Calculated properties

AlGeNi3 (P-1, #2) was studied in r2SCAN, where its states at the Fermi level equals 0.32 per eV per atom.

CuGa4IrSr2 (Amm2, #38) was studied in r2SCAN, where its states at the Fermi level equals 0.45 per eV per atom.